Calculated properties

magnesium hexafluorozirconate (P4/mmm, tetragonal), +2.4% (001) biaxial strain, out-of-plane dimension fixed | PBEsol | calculated bandgap 0.00 eV
MgSnS₂ (P4/mmm, tetragonal) | r2SCAN | D(E) averaged from about 0.4 eV below to about 0.4 eV above EF 0.048 states/eV per atom | energy per atom referenced to the Pmmm atomic arrangement 53.26 meV atom⁻¹